Q: What does MACE-MPA-0 (machine-learned potential) give for TaC in P63/mmc?
A: The wavenumber of the lowest-lying optical phonon at the Brillouin zone centre (negative if imaginary) is 124.5 cm⁻¹.